Calculated properties

GLLB-SC run on Na2SrSnO4 (space group P-6m2, #187), -0.8% uniaxial strain along [0001] finished: electron effective mass = 0.68 m_e
GLLB-SC run on Ti2Pt2GeSi (space group R3m, #160), +2% biaxial strain in the (11-20) plane (remark: doubtful: the pseudopotential, basis or grid may have caused an error) finished: electron effective mass = 0.52 m_e
DFT (PBE) run on rhombohedral BaTiO3 (space group R3m), +2.4% biaxial strain in the (0001) plane finished: electron effective mass = 2.34 m_e [measured: unstrained BaTiO3 (P4mm): electron mass 6.5 m_e]
DFT (PBEsol) run on TaVO5 (space group P2_1/m, #11), at 4.5 GPa (remark: doubtful) finished: electron effective mass = 5.86 m_e
r2SCAN meta-GGA run on SbTaF8 (space group P2/m, #10) finished: electron effective mass = 1.16 m_e
DFT (PBEsol) run on Na2H8AsPO10 (space group Pm, #6) finished: electron effective mass = 0.67 m_e
r2SCAN meta-GGA run on BaPbZr2O6 (space group Amm2, #38), at 9 GPa finished: electron effective mass = 0.62 m_e
DFT (PBEsol) run on PbTi2SnO6 (space group P4/mmm) (remark: doubtful) finished: electron effective mass = 0.64 m_e
DFT (PBE) run on Zn7S4Se3 (space group R3m, #160) finished: electron effective mass = 0.13 m_e
r2SCAN meta-GGA run on GaAl2BN4 (space group Pmm2, #25) finished: electron effective mass = 0.34 m_e
GFN1-xTB (tight binding) run on SnSi7C8 (space group P3m1) finished: electron effective mass = 0.82 m_e
PBE+D3(BJ) run on MgSn5O6 (space group Cm, #8), at 5 GPa (remark: doubtful: the gap is so narrow that the bands may be inverted) finished: electron effective mass = 0.21 m_e
DFT (PBE) run on silver fluoroborate (space group Cmcm, #63) finished: electron effective mass = 0.66 m_e
DFT-LDA run on ordered In0.5Ga0.5S (space group P6_3mc, #186), +1.5% biaxial strain in the (0001) plane finished: electron effective mass = 0.12 m_e
PBE+D3(BJ) run on Al4TeSe2S (space group P3m1, #156), -0.8% uniaxial strain along [1-100] finished: electron effective mass = 0.46 m_e
DFT (PBE) run on SnTiO2S2 (space group Cmmm, #65) finished: electron effective mass = 0.39 m_e